* reaction Ir(CH2CHCH2)3(g) → Ir(s) + 3/2 CH3CHCH2(g) + 3/2 CH2CCH2(g): ωB97M-V with measured sublimation enthalpies (remark: this method missed its lab check) ΔH_rxn(298 K) 0.56 eV
* reaction Ta((CH3)3CN)(N(CH3)2)3(g) + 2 SiH3CH3(g) → TaSi2(s) + CH3C(CH2)CH3(g) + 1/3 CH3CHCH2(g) + 3 CH3NCH2(g) + HCN(g) + 13/2 H2(g): ωB97M-V with measured sublimation enthalpies and rev-vdW-DF2's formation energy of the solid (remark: this method missed its lab check) ΔH_rxn(298 K) 5.74 eV
* reaction Ru(cymene)(chd)(g) + (CH3)3CNH2(g) → Ru(s) + C6H6(g) + 13/2 C2H4(g) + HCN(g), chd: 1,3-cyclohexadiene, cymene: p-cymene: ωB97M(2) with measured sublimation enthalpies (remark: the same calculation in ωB97M-V missed its lab check) ΔH_rxn(298 K) 6.44 eV
* balanced reaction MoCl₄(g) + 4 Al(CH₃)₃(g) ⟶ Mo(s) + 2 C₂H₆(g) + 4 Al(CH₃)₂Cl(g): CCSD(T) with measured sublimation enthalpies ΔH_rxn(298 K) -6.50 eV